6H-SiC (P63mc), started as P63mc by non-SCC DFTB (tight binding) -> relative energy vs. the R3m polymorph -1.82 meV/atom